When NiAs-type titanium monosulfide(10-10) surface (5.5 Å slab) is calculated with DFT (LDA), the calculated band gap is 0.0 eV.
We ran DFT (r2SCAN) on the (100) surface of RuB2 (Pmmn) (7.1 Å film) and found that its mean distance to the nearest neighbour is 1.883 Å, its distance between the film's outermost nuclei is 5.578 Å and its shortest distance between two atoms is 1.713 Å.